{"formula": "trisilylamine adsorbed on bare α-quartz SiO2(0001), closed by siloxane bridges", "case": "not dissociated, surface concentration 0.70E14 cm-2", "xc": "rev-vdW-DF2//r2SCAN+rVV10", "remark": "not checked against measurements", "ΔE_ads (negative means binding) [eV]": -0.41}
{"formula": "RuCp2 adsorbed on Ru(10-15) precovered with 1.8 (Cp) per nm²", "case": "supercell area of 1.69 nm²", "xc": "optB88-vdW//rev-vdW-DF2", "remark": "the same calculation in rev-vdW-DF2 missed its lab check on clean surfaces", "binding energy to the surface (negative if bound) [eV]": -2.03}
{"formula": "BMe3 adsorbed on fluorinated monoclinic HfO2(-111), with 18.3 F per nm²", "case": "not dissociated, surface concentration 0.76E14 cm-2", "xc": "ωB97M-V//r2SCAN+rVV10", "remark": "not checked against measurements; the surface is metastable, as it has a lower form", "ΔE_ads (negative means binding) [eV]": -0.46}
{"formula": "SbEt3 adsorbed on hydroxylated α-Al2O3(0001), with 15.3 bridging OH per nm²", "case": "not dissociated, surface concentration 0.73E14 cm-2", "xc": "HSE06-D3//r2SCAN+rVV10", "remark": "not checked against measurements", "ΔE_ads (negative means binding) [eV]": -0.88}
{"formula": "MeCHO adsorbed on Si(100)-(2×1), with one Cl on each dimer atom", "case": "not dissociated, surface concentration 0.85E14 cm-2", "xc": "HSE06-D3//r2SCAN+rVV10", "remark": "not checked against measurements; at best metastable, as a reacted form is lower in r2SCAN+rVV10", "ΔE_ads (negative means binding) [eV]": -0.22}